formula	symmetry	case	theory	remark	calculated largest E<sub>g</sub> near the Fermi energy [eV]
Cd3ZnS3Te	Cm	Cu substituting for Zn, 1 in 4	r2SCAN	doubtful	0.632